* lone copper adatom at a B step on Cu(111) whose edge has manganese in every second site: DFT-PBEsol (remark: the added element's arrangement is assumed) minimum Cu distance at the step's foot 2.37 angstrom, Bader partial charge at the base of the step -0.07 e, absolute Hirshfeld spin magnetic moment at the base of the step 0.08 μ_B